Calculated properties

Compound	Space group	Theory	Result
EuTiNb2N4	P-3m1	PBEsol, quasi-harmonic to first order	average linear thermal expansion coefficient at 300 K (PBEsol) 6.4 10⁻⁶/K; PBEsol mean coefficient of linear thermal expansion (CLTE) between 300 and 1000 K 7.7 10⁻⁶/K; PBEsol Grüneisen parameter γ at 300 K 1.72
CaS2O6	R-3, no. 148	r2SCAN	volume 16.6 A^3/atom
FeK2Cl6	I4/mmm, no. 139	PBE	volume 26.6 A^3/atom
Rh3Ru3Ca2B4	P6/mmm, no. 191	r2SCAN	volume 13.1 A^3/atom